Calculated properties

Formula & Theory & Result \\
\hline
vapor-phase ligand metathesis of NbCl5 with SiH2Cl2 giving NbHCl4 and SiHCl3 & ωB97X-D3(BJ) & Nb-Cl distance (reacting bond in the first reactant) 2.30 Å; Nb-Cl Mayer bond order (reacting bond in the first reactant) 1.13; Hirshfeld charge on the Nb in the first reactant 0.74 e; Si-H distance (reacting bond in the second reactant) 1.47 Å; Si-H Mayer bond order (reacting bond in the second reactant) 0.94; Hirshfeld charge on the Si in the second reactant 0.35 e \\
vapor-phase ligand metathesis of NbCl5 with Si2H6 giving NbHCl4 and SiH3SiH2Cl & ωB97X-D3(BJ) & Nb-Cl distance (reacting bond in the first reactant) 2.30 Å; Nb-Cl Mayer bond order (reacting bond in the first reactant) 1.13; Hirshfeld charge on the Nb in the first reactant 0.74 e; Si-H distance (reacting bond in the second reactant) 1.49 Å; Si-H Mayer bond order (reacting bond in the second reactant) 0.95; Hirshfeld charge on the Si at the reaction site in the second reactant 0.2 e \\